rVV10 run on In5GaSe3S3 [P3m1], Pb substituting for Ga, 1 in 4 (remark: doubtful: the moment doesn't fit the electron count, so bands are partly filled on this k-mesh) finished: calculated gap between filled and empty levels = 0.000 eV